We ran HISS on W_In with added H near the a-Al2O3/a-In3GaZn2O8 interface (a-In3GaZn2O8 side of interface 1, d = 2.5 Å) (remark: one site in one model; one charge is only metastable; the glass itself may hold the carrier; includes a wider rearrangement of the stack; the same calculation in HSE06 missed its lab check) and found that its (+2/+1) charge transition level above the VBM of amorphous In3GaZn2O8 is 3.38 eV.

When oxygen vacancy near the a-HfO2/a-In3GaZn2O8 interface (0.4 Å from interface 1 in a-HfO2, coordinated by 2 Hf, 1 In and 1 Zn) is calculated with HISS (remark: one site in one model; a metastable level in HSE06; the same calculation in HSE06 missed its lab check), the (+1/0) charge transition level above the VBM of amorphous In3GaZn2O8 is 2.19 eV.